Sc6AgTe2 (P-62m), (10-10) surface, 6.7 Å film by hybrid DFT (HSE06) => work function 3.2 eV
AgAl7 (11-20) (R-3m, no. 166), 4.3 Å thick film by hybrid DFT (HSE06) => work function 4.2 eV